| Formula | Case | Functional | Remark | Result |
|---|---|---|---|---|
| thermal ALD of MoSi2 on Mo/Si-terminated tetragonal MoSi2(110) from MoF5, then SiH3Cl | doses: 10 Pa for 2 s then 100 Pa for 10 s, with 5 s purges | a mean-field microkinetic model on optB88-vdW//rev-vdW-DF2 (worse than guessing on published processes) | this model missed its lab check; growth from the precursor alone may be false; some by-products' volatility is assumed; self-limited growth; the outcome rests on a by-product's vapour pressure, which is very unsure | net Mo GPC at 200 °C 6.9 atoms/nm²; net Si GPC at 200 °C 14 atoms/nm² |
| Mo(EtBz)2/H2 thermal ALD process for Mo on Mo(321) | doses: 10 Pa for 2 s then 100 Pa for 10 s, with 5 s purges, PhEt: ethylbenzene | a mean-field microkinetic model on r2SCAN+rVV10//rev-vdW-DF2 (worse than guessing on published processes) | this model missed its lab check; every site acts as a step edge in the model; the precursor already loosens a ligand as it lands; the model has no sink for the precursor's carbon, so any that stays limits growth; saturation is unsure, as dense layers rebuild the surface; no growth of Mo, with solid MoC favoured; that may be false, as this functional puts deposition too far uphill | net Mo GPC at 200 °C 0.00 atoms/nm²; net Mo GPC at 300 °C 0.00 atoms/nm²; net Mo GPC at 400 °C 0.0065 atoms/nm² |
| thermal ALD process for Mo2N with a MoOCl4 dose, then a (CH3)2NNH2 dose, on Mo/N-terminated β-Mo2N(001) | doses: 10 Pa for 2 s then 100 Pa for 10 s, with 5 s purges | a mean-field microkinetic model on optB88-vdW//rev-vdW-DF2 (worse than guessing on published processes) | this model missed its lab check; the model lacks some of a nitride's states, so a lack of growth may be false; no growth of Mo2N; that may be false, as this functional puts deposition too far uphill | net Mo GPC at 400 °C -0.070 atoms/nm²; net N GPC at 400 °C -0.035 atoms/nm² |
| thermal ALD of Mo5Si3 on Si-terminated Mo5Si3(110) from MoOCl4, then SiH3N(CH3)2 | doses: 10 Pa for 2 s then 100 Pa for 10 s, with 5 s purges | a mean-field microkinetic model on optB88-vdW//rev-vdW-DF2 (worse than guessing on published processes) | this model missed its lab check; saturation is unsure, as dense layers rebuild the surface; no growth of Mo5Si3, with solid C favoured; that may be false, as this functional puts deposition too far uphill | net Mo GPC at 200 °C 0.00 atoms/nm²; net Si GPC at 200 °C 0.00 atoms/nm²; net Mo GPC at 300 °C 0.00 atoms/nm²; net Si GPC at 300 °C 0.0097 atoms/nm²; net Mo GPC at 400 °C 0.00 atoms/nm²; net Si GPC at 400 °C 0.00 atoms/nm² |